Computed values

Q: What does r²SCAN+U+rVV10 give for monoclinic W2NiO7 (P2_1, monoclinic)?
A: The volume is 11.1 Å³ per atom.

Q: What does DFT (r2SCAN) give for trigonal MnCa3Ge4As2 (P-3m1, trigonal)?
A: The largest atomic moment is 3.89 μB, the magnetisation is 0.00 T, the size of the spin polarisation at Fermi level is 0.00 % and the lead of parallel spins over the best other order is -329 meV per magnetic atom.